{"compound": "rocksalt zirconium nitride", "system": "(001) facet, 13.8 Å film", "method": "GGA-PBE", "surface energy per unit area [J/m²]": 1.3}
{"compound": "cubic aluminum nitride", "space_group": "Fm3̄m", "system": "(001) facet, 8.1 Å film", "method": "r²SCAN", "remark": "doubtful: it includes the strain energy of another functional's geometry", "surface energy per unit area [J/m²]": 1.6}